First-principles data

Within r2SCAN shifted to the HSE06 gap, davidlloydite (Zn3(AsO4)2·4H2O) is found to have a photon energy hν at the 1 per micron onset of direct absorption of 5.54 eV, a calculated absorption onset relative to the band gap of 0.34 eV, a photon energy hν at the 10 per micron onset of direct absorption of 6.09 eV, a direct contribution to the absorption coefficient at 589 nm of 0.00 per μm and an ideal solar cell efficiency for a 0.5 μm thick absorber with direct absorption only of 0.0 %.
rhombohedral potassium lead tribromide (space group R3c, #161) was studied in r2SCAN+rVV10 shifted to the HSE06 gap, where its photon energy hν at the 1 per micron onset of direct absorption equals 3.28 eV, its calculated absorption onset relative to the band gap equals 0.01 eV, its photon energy hν at the 10 per micron onset of direct absorption equals 3.72 eV, its direct contribution to the absorption coefficient at 589 nm equals 0.00 per μm and its ideal solar cell efficiency for a 0.5 μm thick absorber with direct absorption only equals 2.3 %.
anticotunnite lithium oxide was studied in r2SCAN shifted to the HSE06 gap, where its photon energy hν at the 1 per micron onset of direct absorption equals 7.52 eV, its calculated absorption onset relative to the band gap equals 0.04 eV, its photon energy hν at the 10 per micron onset of direct absorption equals 7.86 eV, its direct contribution to the absorption coefficient at 589 nm equals 0.00 per μm and its ideal solar cell efficiency for a 0.5 μm thick absorber with direct absorption only equals 0.0 %.
monoclinic Tc2KO2F9 (space group P2/c, #13) was studied in r2SCAN+rVV10 shifted to the HSE06 gap, where its photon energy hν at the 1 per micron onset of direct absorption equals 3.19 eV, its calculated absorption onset relative to the band gap equals 0.12 eV, its photon energy hν at the 10 per micron onset of direct absorption equals 5.85 eV, its direct contribution to the absorption coefficient at 589 nm equals 0.00 per μm and its ideal solar cell efficiency for a 0.5 μm thick absorber with direct absorption only equals 2.1 %.
CaCrO4·H2O (space group Pbca) was studied in r2SCAN shifted to the HSE06 gap, where its photon energy hν at the 1 per micron onset of direct absorption equals 4.34 eV, its calculated absorption onset relative to the band gap equals 0.00 eV, its photon energy hν at the 10 per micron onset of direct absorption equals 4.41 eV, its direct contribution to the absorption coefficient at 589 nm equals 0.00 per μm and its ideal solar cell efficiency for a 0.5 μm thick absorber with direct absorption only equals 0.0 %.
monoclinic SrGeS3 (space group C2/m, #12) was studied in r2SCAN+rVV10 shifted to the HSE06 gap, where its photon energy hν at the 1 per micron onset of direct absorption equals 3.41 eV, its calculated absorption onset relative to the band gap equals 0.43 eV, its photon energy hν at the 10 per micron onset of direct absorption equals 3.95 eV, its direct contribution to the absorption coefficient at 589 nm equals 0.00 per μm and its ideal solar cell efficiency for a 0.5 μm thick absorber with direct absorption only equals 1.5 %.
Within r2SCAN+rVV10 shifted to the HSE06 gap, orthorhombic AgCeBaS3 (space group Cmcm, #63) is found to have a photon energy hν at the 1 per micron onset of direct absorption of 3.18 eV, a calculated absorption onset relative to the band gap of 0.51 eV, a photon energy hν at the 10 per micron onset of direct absorption of 4.99 eV, a direct contribution to the absorption coefficient at 589 nm of 0.00 per μm and an ideal solar cell efficiency for a 0.5 μm thick absorber with direct absorption only of 2.3 %.
Within r2SCAN+rVV10 shifted to the HSE06 gap, C5H6N4O3 (space group P21/c) is found to have a photon energy hν at the 1 per micron onset of direct absorption of 3.14 eV, a calculated absorption onset relative to the band gap of 0.11 eV, a photon energy hν at the 10 per micron onset of direct absorption of 4.28 eV, a direct contribution to the absorption coefficient at 589 nm of 0.00 per μm and an ideal solar cell efficiency for a 0.5 μm thick absorber with direct absorption only of 2.6 %.
monoclinic CeCm3(PO4)4 (space group Cm, #8) was studied in r2SCAN+U shifted to the HSE06 gap, where its photon energy hν at the 1 per micron onset of direct absorption equals 4.91 eV, its calculated absorption onset relative to the band gap equals 0.41 eV, its photon energy hν at the 10 per micron onset of direct absorption equals 7.44 eV, its direct contribution to the absorption coefficient at 589 nm equals 0.00 per μm and its ideal solar cell efficiency for a 0.5 μm thick absorber with direct absorption only equals 0.0 %.
Within r2SCAN shifted to the HSE06 gap, orthorhombic calcium metasilicate (space group Imma, #74) is found to have a photon energy hν at the 1 per micron onset of direct absorption of 6.99 eV, a calculated absorption onset relative to the band gap of 1.00 eV, a photon energy hν at the 10 per micron onset of direct absorption of 8.23 eV, a direct contribution to the absorption coefficient at 589 nm of 0.00 per μm and an ideal solar cell efficiency for a 0.5 μm thick absorber with direct absorption only of 0.0 %.
Within r2SCAN shifted to the HSE06 gap, rhombohedral Al2SnO7B2 (space group R32, #155) is found to have a photon energy hν at the 1 per micron onset of direct absorption of 5.18 eV, a calculated absorption onset relative to the band gap of 0.12 eV, a photon energy hν at the 10 per micron onset of direct absorption of 5.18 eV, a direct contribution to the absorption coefficient at 589 nm of 0.00 per μm and an ideal solar cell efficiency for a 0.5 μm thick absorber with direct absorption only of 0.0 %.
rhombohedral TiAg3F7 (space group R3m, #160) was studied in r2SCAN shifted to the HSE06 gap, where its photon energy hν at the 1 per micron onset of direct absorption equals 3.58 eV, its calculated absorption onset relative to the band gap equals 0.20 eV, its photon energy hν at the 10 per micron onset of direct absorption equals 4.19 eV, its direct contribution to the absorption coefficient at 589 nm equals 0.00 per μm and its ideal solar cell efficiency for a 0.5 μm thick absorber with direct absorption only equals 1.0 %.
monoclinic MoFeLiO4Cl (space group P21/m, #11) was studied in r2SCAN+U shifted to the HSE06 gap, where its photon energy hν at the 1 per micron onset of direct absorption equals 2.96 eV, its calculated absorption onset relative to the band gap equals 0.11 eV, its photon energy hν at the 10 per micron onset of direct absorption equals 3.31 eV, its direct contribution to the absorption coefficient at 589 nm equals 0.00 per μm and its ideal solar cell efficiency for a 0.5 μm thick absorber with direct absorption only equals 4.1 %.
monoclinic FeTlF4 (space group C2/c, #15) was studied in r2SCAN+U shifted to the HSE06 gap, where its photon energy hν at the 1 per micron onset of direct absorption equals 3.84 eV, its calculated absorption onset relative to the band gap equals 0.20 eV, its photon energy hν at the 10 per micron onset of direct absorption equals 3.98 eV, its direct contribution to the absorption coefficient at 589 nm equals 0.00 per μm and its ideal solar cell efficiency for a 0.5 μm thick absorber with direct absorption only equals 0.3 %.
Within r2SCAN+rVV10 shifted to the HSE06 gap, triclinic C12H16N2O5 (space group P-1, #2) is found to have a photon energy hν at the 1 per micron onset of direct absorption of 4.82 eV, a calculated absorption onset relative to the band gap of 0.38 eV, a photon energy hν at the 10 per micron onset of direct absorption of 5.30 eV, a direct contribution to the absorption coefficient at 589 nm of 0.00 per μm and an ideal solar cell efficiency for a 0.5 μm thick absorber with direct absorption only of 0.0 %.
MgMnF6 (space group P-31c) was studied in r2SCAN+U shifted to the HSE06 gap, where its photon energy hν at the 1 per micron onset of direct absorption equals 5.44 eV, its calculated absorption onset relative to the band gap equals 0.08 eV, its photon energy hν at the 10 per micron onset of direct absorption equals 6.04 eV, its direct contribution to the absorption coefficient at 589 nm equals 0.00 per μm and its ideal solar cell efficiency for a 0.5 μm thick absorber with direct absorption only equals 0.0 %.
Within r2SCAN+rVV10 shifted to the HSE06 gap, tetragonal Ca2Rb2CsCl7 (space group I4/mmm, #139) is found to have a photon energy hν at the 1 per micron onset of direct absorption of 6.62 eV, a calculated absorption onset relative to the band gap of 0.18 eV, a photon energy hν at the 10 per micron onset of direct absorption of 7.24 eV, a direct contribution to the absorption coefficient at 589 nm of 0.00 per μm and an ideal solar cell efficiency for a 0.5 μm thick absorber with direct absorption only of 0.0 %.
Within r2SCAN+U shifted to the HSE06 gap, NaCoCrF6 (space group P-31c) is found to have a photon energy hν at the 1 per micron onset of direct absorption of 5.37 eV, a calculated absorption onset relative to the band gap of 0.15 eV, a photon energy hν at the 10 per micron onset of direct absorption of 6.30 eV, a direct contribution to the absorption coefficient at 589 nm of 0.00 per μm and an ideal solar cell efficiency for a 0.5 μm thick absorber with direct absorption only of 0.0 %.
Within r2SCAN+rVV10 shifted to the HSE06 gap, monoclinic PdB2F8 (space group C2/m, #12) is found to have a photon energy hν at the 1 per micron onset of direct absorption of 4.25 eV, a calculated absorption onset relative to the band gap of 0.01 eV, a photon energy hν at the 10 per micron onset of direct absorption of 5.78 eV, a direct contribution to the absorption coefficient at 589 nm of 0.00 per μm and an ideal solar cell efficiency for a 0.5 μm thick absorber with direct absorption only of 0.0 %.
Within r2SCAN shifted to the HSE06 gap, trigonal Ga4CaBaO8 (space group P-31m, #162) is found to have a photon energy hν at the 1 per micron onset of direct absorption of 4.65 eV, a calculated absorption onset relative to the band gap of 0.08 eV, a photon energy hν at the 10 per micron onset of direct absorption of 5.61 eV, a direct contribution to the absorption coefficient at 589 nm of 0.00 per μm and an ideal solar cell efficiency for a 0.5 μm thick absorber with direct absorption only of 0.0 %.
Within r2SCAN shifted to the HSE06 gap, monoclinic HoHP4O12 (space group P21/c, #14) (remark: 4f levels left out) is found to have a photon energy hν at the 1 per micron onset of direct absorption of 8.40 eV, a calculated absorption onset relative to the band gap of 0.68 eV, a photon energy hν at the 10 per micron onset of direct absorption of 9.08 eV, a direct contribution to the absorption coefficient at 589 nm of 0.00 per μm and an ideal solar cell efficiency for a 0.5 μm thick absorber with direct absorption only of 0.0 %.
NbClF8 (space group Pcca) was studied in r2SCAN+rVV10 shifted to the HSE06 gap, where its photon energy hν at the 1 per micron onset of direct absorption equals 5.67 eV, its calculated absorption onset relative to the band gap equals 0.12 eV, its photon energy hν at the 10 per micron onset of direct absorption equals 6.76 eV, its direct contribution to the absorption coefficient at 589 nm equals 0.00 per μm and its ideal solar cell efficiency for a 0.5 μm thick absorber with direct absorption only equals 0.0 %.
Within r2SCAN shifted to the HSE06 gap, BaZnOSe (space group P3m1) is found to have a photon energy hν at the 1 per micron onset of direct absorption of 2.97 eV, a calculated absorption onset relative to the band gap of 0.02 eV, a photon energy hν at the 10 per micron onset of direct absorption of 3.64 eV, a direct contribution to the absorption coefficient at 589 nm of 0.00 per μm and an ideal solar cell efficiency for a 0.5 μm thick absorber with direct absorption only of 4.9 %.
Within r2SCAN shifted to the HSE06 gap, monoclinic ReLi5O6 (space group C2/m, #12) is found to have a photon energy hν at the 1 per micron onset of direct absorption of 3.82 eV, a calculated absorption onset relative to the band gap of 0.21 eV, a photon energy hν at the 10 per micron onset of direct absorption of 3.97 eV, a direct contribution to the absorption coefficient at 589 nm of 0.00 per μm and an ideal solar cell efficiency for a 0.5 μm thick absorber with direct absorption only of 0.3 %.
Within r2SCAN shifted to the HSE06 gap, trigonal Pb2CaRa3O6 (space group P-3m1, #164) is found to have a photon energy hν at the 1 per micron onset of direct absorption of 3.48 eV, a calculated absorption onset relative to the band gap of 0.39 eV, a photon energy hν at the 10 per micron onset of direct absorption of 3.65 eV, a direct contribution to the absorption coefficient at 589 nm of 0.00 per μm and an ideal solar cell efficiency for a 0.5 μm thick absorber with direct absorption only of 1.2 %.
Ga2VCl8 (space group C2/c) was studied in r2SCAN+U+rVV10 shifted to the HSE06 gap, where its photon energy hν at the 1 per micron onset of direct absorption equals 4.21 eV, its calculated absorption onset relative to the band gap equals 0.41 eV, its photon energy hν at the 10 per micron onset of direct absorption equals 6.20 eV, its direct contribution to the absorption coefficient at 589 nm equals 0.00 per μm and its ideal solar cell efficiency for a 0.5 μm thick absorber with direct absorption only equals 0.0 %.
K2TaO3F (space group I4mm) was studied in r2SCAN shifted to the HSE06 gap, where its photon energy hν at the 1 per micron onset of direct absorption equals 4.72 eV, its calculated absorption onset relative to the band gap equals 0.88 eV, its photon energy hν at the 10 per micron onset of direct absorption equals 4.79 eV, its direct contribution to the absorption coefficient at 589 nm equals 0.00 per μm and its ideal solar cell efficiency for a 0.5 μm thick absorber with direct absorption only equals 0.0 %.
LaPrO2Te (space group I4mm) was studied in r2SCAN shifted to the HSE06 gap (remark: 4f levels left out), where its photon energy hν at the 1 per micron onset of direct absorption equals 3.00 eV, its calculated absorption onset relative to the band gap equals 0.44 eV, its photon energy hν at the 10 per micron onset of direct absorption equals 3.14 eV, its direct contribution to the absorption coefficient at 589 nm equals 0.00 per μm and its ideal solar cell efficiency for a 0.5 μm thick absorber with direct absorption only equals 3.8 %.
rhombohedral ZrSrCl6 (space group R-3, #148) was studied in r2SCAN+rVV10 shifted to the HSE06 gap, where its photon energy hν at the 1 per micron onset of direct absorption equals 5.01 eV, its calculated absorption onset relative to the band gap equals 0.08 eV, its photon energy hν at the 10 per micron onset of direct absorption equals 5.05 eV, its direct contribution to the absorption coefficient at 589 nm equals 0.00 per μm and its ideal solar cell efficiency for a 0.5 μm thick absorber with direct absorption only equals 0.0 %.
Within r2SCAN+rVV10 shifted to the HSE06 gap, C14H8N2O2 (space group P21/c) is found to have a photon energy hν at the 1 per micron onset of direct absorption of 3.50 eV, a calculated absorption onset relative to the band gap of 0.21 eV, a photon energy hν at the 10 per micron onset of direct absorption of 3.50 eV, a direct contribution to the absorption coefficient at 589 nm of 0.00 per μm and an ideal solar cell efficiency for a 0.5 μm thick absorber with direct absorption only of 1.2 %.
Within r2SCAN shifted to the HSE06 gap, gamma-CaP2O6 (space group Cc) is found to have a photon energy hν at the 1 per micron onset of direct absorption of 8.24 eV, a calculated absorption onset relative to the band gap of 0.58 eV, a photon energy hν at the 10 per micron onset of direct absorption of 9.20 eV, a direct contribution to the absorption coefficient at 589 nm of 0.00 per μm and an ideal solar cell efficiency for a 0.5 μm thick absorber with direct absorption only of 0.0 %.
Within r2SCAN+rVV10 shifted to the HSE06 gap, C9H5ClN2O2 (space group P-1) is found to have a photon energy hν at the 1 per micron onset of direct absorption of 3.41 eV, a calculated absorption onset relative to the band gap of 0.01 eV, a photon energy hν at the 10 per micron onset of direct absorption of 3.41 eV, a direct contribution to the absorption coefficient at 589 nm of 0.00 per μm and an ideal solar cell efficiency for a 0.5 μm thick absorber with direct absorption only of 1.7 %.